## MoOF₄ adsorbed on Mo(110) already carrying 10.7 Si adatoms per square nanometre, supercell area of 1.12 nm²
r2SCAN+rVV10//rev-vdW-DF2 results
remark: the same calculation in rev-vdW-DF2 missed its lab check on clean surfaces; it may split as it lands; it binds differently on the clean surface
change in adsorption energy from the clean surface (positive if weaker): 2.98 eV

## CH₃CH(CH₃)OH coadsorbed with EtCp on Rh(111) (EtCp preadsorbed at 1.9 nm⁻²), supercell area of 1.57 nm²
RPBE//rev-vdW-DF2 results
remark: the same calculation in rev-vdW-DF2 missed its lab check on clean surfaces; the clean surface's cell may differ in width; it binds differently on the clean surface
change in adsorption energy from the clean surface (positive if weaker): 0.00 eV

## SiH(CH₃)₃* on Ru(0001) bearing 3.1 pre-adsorbed N,N′-dimethylacetamidinate (Me-amd) ligands per nm², 1.59 nm² cell, Me-amd: N,N'-dimethylacetamidinate
r2SCAN+rVV10//rev-vdW-DF2 results
remark: the same calculation in rev-vdW-DF2 missed its lab check on clean surfaces; it may split as it lands; the clean surface's cell may differ in width
change in adsorption energy from the clean surface (positive if weaker): 0.16 eV

## H₂O₂ coadsorbed with EtCp on Ir(111) (EtCp preadsorbed at 1.9 nm⁻²), supercell area of 1.61 nm²
optB88-vdW//rev-vdW-DF2 results
remark: the same calculation in rev-vdW-DF2 missed its lab check on clean surfaces; the clean surface's cell may differ in width; it binds differently on the clean surface
change in adsorption energy from the clean surface (positive if weaker): -0.10 eV